Crystal	Case	Method	Remark	Result
formation of AlCl2* and Cl* from AlCl3* on the Al/Ir-terminated IrAl(110) slab with F preadsorbed at an areal density of 9.8 nm⁻²	1.02 nm² surface supercell	rev-vdW-DF2	this method missed its lab check on clean surfaces' barriers; the surface itself rearranges; the layer rearranges into a lower form than its reference; an adsorbed state may be short-lived; it may split as it lands; the layer has a lower arrangement that the search missed; counts from the reactant's rearranged layer; the search may have missed a lower arrangement of the layer; may include a further rebuilding of the surface	reaction barrier measured from the adsorbed reactant 0.07 eV
Pt(CH3)2(CO)2* → Pt(CH2)(CH3)(CO)2* + H* on Pt(111)	-	optB88-vdW//rev-vdW-DF2	the same calculation in rev-vdW-DF2 missed its lab check	reaction barrier measured from the adsorbed reactant 1.03 eV; TS energy vs. gas-phase reactant -1.71 eV
interstitial O near the interface of amorphous SiO2 on amorphous InGaZnO4	1.2 Å into the amorphous InGaZnO4 from interface 1, bonded to 1 In + 1 O at charge +2, bonded to 2 Ga + 1 In at charge -2	TASK	one site in one model; includes a wider rearrangement of the stack; the defect moves or rebonds away from this site; not converged with the cell's size; the same calculation in HSE06 missed its lab check	defect effective U parameter centered on charge state +1 0.18 eV
LiNbO3-type lithium tantalate	iron incorporated on the tantalum sublattice (FeTa)	DD-RSH-CAM	less sure for a partly filled d or f shell; this method missed its lab check	(+1/0) charge transition level above the VBM 2.17 eV; (+1/0) charge transition level below the CBM 4.38 eV; (0/−2) charge transition level above the VBM 2.22 eV; (0/−2) charge transition level below the CBM 4.32 eV; (−2/−3) charge transition level above the VBM 5.39 eV; (−2/−3) charge transition level below the CBM 1.15 eV